Calculated properties

crystal; case; functional; remark; quadrupole coupling C_Q of ¹⁷O [MHz]; field-gradient asymmetry η
amorphous InGaZnO4; "O atom (bonded to 2 In, 1 Ga and 1 Zn; 3.60 Å from the defect) at an O vacancy holding one H (charge -1; as H on metal; the missing O was bonded to 1 In, 1 Ga and 1 Zn; nearest metals In at 1.8 Å, Zn at 1.9 Å, Ga at 2.1 Å, In at 2.7 Å and In at 3.5 Å)"; r2SCAN; "such values missed their lab check; a learned potential made the glass; it may ionize in a larger cell; metals trap two of the electrons, and in HSE06 such forms are almost never as stable as charge +1"; 1.96; 0.54